RPBE predicts that Al4Ca [I4/mmm] (remark: not checked against measurements) has a Schottky disorder energy per formula unit, well-separated vacancies of 2.87 eV, an antisite pair formation energy (non-interacting defects) of 3.29 eV, an Al Frenkel pair formation energy for well-separated defects of 2.32 eV and a Ca Frenkel pair formation energy for well-separated defects of 4.14 eV.